At the RPBE ΔSCF on r2SCAN+rVV10 geometries level, a surface Ru atom (bonded to 9 Ru, and to S of the adsorbate; 0.1 Å above the adsorbate-free surface's top heavy atom) beside intact adsorbed COS on bare Ru(0001) surface (areal coverage of 0.99 per square nanometer) (remark: its lab check passed, but had no case like this; at best metastable, as a reacted form is lower) shows a core-level Ru 3d5/2 binding energy (from the Fermi level, calibrated to one measured line) of 279.72 eV and a core-level Ru 3d5/2 binding-energy shift (relative to the substrate's own line) of -0.28 eV. According to r²SCAN, an extra Pd atom in amorphous ZrB2 (relaxed from the largest voids, mean over sites) (remark: this method missed its lab check; a learned potential made the glass; single hops understate the barrier to diffusion) has a barrier of the easiest single hop of 2.09 eV and a solution energy at the easiest hop's saddle (against bulk Pd) of 1.70 eV. According to r2SCAN ΔSCF, an In atom (with a share of the trapped electrons; neighbours O at 2.10, 2.12, 2.17 and 2.63 Å; nearest metal In at 2.95 Å; 3.96 Å from the defect) at interstitial H (charge -1; as a hydroxyl; nearest metals In at 2.5 Å, In at 2.7 Å, In at 2.8 Å, In at 3.2 Å and In at 3.3 Å) in amorphous multicomponent oxide with In, Ga and Zn cations in a mole ratio of 4:1:1 (remark: not checked against measurements; a learned potential made the glass; metals trap two of the electrons, and in HSE06 such forms are almost never as stable as charge +1; includes a lasting rearrangement of the glass; without the cell's charged background, about 0.2 eV higher per unit of positive charge) has a core-level In 3d binding-energy shift (relative to its element's mean in the defect-free film) of -0.35 eV. According to optB88-vdW//rev-vdW-DF2, HCN* dissociation to CN* and H* on the Al/Ir-terminated IrAl(110) surface at a preadsorbed Al coverage of 15.6 nm⁻² (in-plane cell area 1.02 nm²) (remark: not checked against measurements; the surface itself rearranges) has a reaction energy (each species adsorbed separately) of 0.86 eV. At the r2SCAN+rVV10 level, N,H-codoped monoclinic HfO2 (P21/c) with N on 1.56% and H on 1.56% of anion sites (Hf32O62NH supercell, zero stress) (remark: not checked against measurements) shows an energy relative to the polar Pca21 phase of -51.9 meV per formula unit. At the LAK on r2SCAN geometries level, an In atom (bonded to 6 O; 3.70 Å from the defect) at interstitial H (charge +1; as a hydroxyl; nearest metals Ga at 2.4 Å, Ga at 2.7 Å, Ga at 2.7 Å, Ga at 3.4 Å and In at 3.5 Å) in amorphous In-Ga-Zn oxide (In:Ga:Zn = 2:3:1) (remark: such values missed their lab check, which had only other elements; a learned potential made the glass) shows a quadrupole coupling C_Q of ¹¹⁵In of 168 MHz. According to RPBE, NbAl3 (niobium trialuminide) in I4/mmm, #139 (D0₂₂, equal biaxial tensile strain within the (110) plane, zero stress along the plane normal) (remark: past the first instability in r2SCAN) has a mean in-plane true stress (at 14% biaxial strain) of 21.2 GPa, a mean in-plane true stress (at 16% biaxial strain) of 21.7 GPa, a mean in-plane true stress (at 18% biaxial strain) of 21.9 GPa, a mean in-plane true stress (at 20% biaxial strain) of 21.8 GPa, a mean in-plane true stress (at 22% biaxial strain) of 21.6 GPa and a mean in-plane true stress (at 24% biaxial strain) of 21.1 GPa. According to HSE06, an antimony-vacancy complex (Sb_Ge–V_Ge) in Ge (germanium) (at the measured lattice, charge 0, spin 1/2, about Cs symmetry, nucleus: Sb with 3 Ge at 2.64 to 2.66 Å, part of the defect, 3.56 Å from the atom with the most spin) has a quadrupole coupling eQVzz/h of ¹²¹Sb of 205 MHz, a field-gradient asymmetry η of 0.24, a net spin on the atom (in its Voronoi cell) of 0.017 electrons, a net s spin on the atom (in its PAW sphere) of 0.007 electrons, a net p spin on the atom (in its PAW sphere) of -0.001 electrons and a net d spin on the atom (in its PAW sphere) of 0.003 electrons. At the DD-PBE0 on HSE06 geometries level, cobalt replacing boron in BN (boron nitride) in F-43m, #216 (charge -1, spin 3/2, about Td symmetry, nucleus: N with 4 B at 1.56 to 1.58 Å, 3.0 Å from the atom with the most spin, mean of 12 alike) shows an isotropic ¹⁴N hyperfine coupling a of 0.34 MHz, an axial ¹⁴N hyperfine coupling b (A∥ = a + 2b) of 0.20 MHz, a quadrupole coupling eQVzz/h of ¹⁴N of -0.18 MHz and a net spin on the atom (in its Voronoi cell) of 0.005 electrons. At the r²SCAN level, an In atom (bonded to 6 O; 3.54 Å from the defect) at interstitial H (charge -1; as H on metal; nearest metals Zn at 1.6 Å, Ga at 1.7 Å, Ga at 3.5 Å, In at 3.5 Å and In at 3.6 Å) in amorphous multicomponent oxide with In, Ga and Zn cations in a mole ratio of 1:1:2 (remark: such values missed their lab check, which had only other elements; a learned potential made the glass; usually not the lowest form at this charge) shows a quadrupole coupling C_Q of ¹¹⁵In of 259 MHz and a field-gradient asymmetry η of 0.46. At the DD-PBE0 on HSE06 geometries level, the boron-silicon pair (B_Si–Si_N) in β-silicon nitride (charge +1, spin 1/2, on the N site with 3 Si at a mean 1.73 Å, about C1 symmetry, nucleus: Si with 4 N at 1.72 to 1.75 Å, 4.04 Å from the atom with the most spin) shows a net spin on the atom (in its Voronoi cell) of 0.011 electrons. According to RPBE ΔSCF on r2SCAN+rVV10 geometries, a Cl atom (in ClMoO2; bonded to Mo; accepting 2 H bonds from N) of the adsorbed product of the step N-H* + MoO2Cl2 → N-MoO2Cl* + HCl on θ-TaN(0001), with a full layer of NH in the places of the next N (coverage 1.12 per nm²) (remark: its lab check passed, but had no case like this; an idealized termination; the program warned about the relaxation's electronic state; the slab is probably too thin, so it may be 0.4 eV off; the product may have lower forms) has a core-level Cl 2p3/2 binding energy (from the Fermi level, calibrated to one measured line) of 199.11 eV. At the r2SCAN on r2SCAN+rVV10 geometries level, WS2 (2H polytype, P63/mmc) containing 7.7×10²⁰ Ti atoms per cm³ on 4.17% of its W lattice sites (bulk layered compound, periodic impurities in the neutral charge state, lattice vectors from r2SCAN+rVV10 before doping, SOC off) (remark: not checked against measurements; its carriers just fill a band of the ordered array, and might be free in a random alloy) shows a theoretical change in the band gap on doping (between the host-like band edges) of -0.099 eV. At the r2SCAN-D4/SMD//B3LYP-D4 level, the aqueous cleavage of the Zr-O bond of Zr(OH)F2-OZr(OH)3 (a cluster model of ZrO2) by water (3 further explicit waters, in pure water, hydrolysis) (remark: this method missed its lab check; the metal has fewer neighbors than in many solids, so may react far more easily than its film; the metal may hold too few waters; ωB97M-V's barriers on metals are below measured ones; forms with a further bridge, which can be much lower, were left out) shows a Gibbs energy barrier at 25 °C (largest rise from the reactants or any minimum reached first) of 46.0 kJ/mol and a log10 of the Eyring rate per bond in s⁻¹ (25 °C, in pure water) of 4.7. According to TASK on r2SCAN geometries, the F-43m GaSb host with germanium incorporated at 1.56% of the gallium lattice positions (2.7×10²⁰ cm⁻³) (periodic dopant array, charge state q = 0, cell fixed to the undoped r2SCAN+rVV10 lattice, no SOC) (remark: not checked against measurements) has a number of free electrons per dopant of 1. According to r²SCAN, H at an interstitial site in amorphous Ga-Sn oxide (Ga:Sn = 1:1 at. ratio) (defect charge -1, Sn–H bond of 1.68 Å, H to nearest O 1.97 Å) (remark: a learned potential made the glass; this method's wavenumbers just missed their lab check) has a highest harmonic wavenumber of H of 2006 cm-1 and a Bader charge of H of -0.24 e.